Computed values

reaction NiI* → Ni* + I* on Ni/Si-terminated NiSi(010) (axes b < a < c)
functional: rev-vdW-DF2
length of the breaking Ni-I bond in the transition state: 3.41 Å
transition-state imaginary-mode wavenumber with immobile slab atoms, sign dropped: 25 cm-1
net adsorbate charge at the transition state from Bader analysis: -0.71 e
zero-point energy correction to the forward activation energy: -0.01 eV